Computed values

When Ga substituting for Sn in Cs2SnCl2At2 (I4/mmm) (1 in 5) is calculated with B1WC (remark: doubtful), the net μ$_{spin}$ per cell is 1 μB and the maximum spin magnetic moment on a single atom is 0.290 μB. When CoNi2Ga6 (P-3m1) is calculated with LDA (remark: doubtful: it includes the strain energy of another functional's geometry), the formation enthalpy is -0.3 eV per atom.